First-principles data

DD-PBE0 on HSE06 geometries predicts that an O_C-H_i pair in 4H-silicon carbide (#186) (4H polytype, charge 0, spin 1/2, on the quasi-cubic site of C, about C1 symmetry, nucleus: C with 4 Si at 1.88 to 1.89 Å, 4.66 Å from the atom with the most spin) (remark: this charge is never the stable one; rough, as it's sensitive to the k-mesh) has a ¹³C isotropic hyperfine parameter a_iso of 16.3 MHz and an anisotropic ¹³C HFC A_aniso (A∥ = A_iso + 2A_aniso) of 1.36 MHz.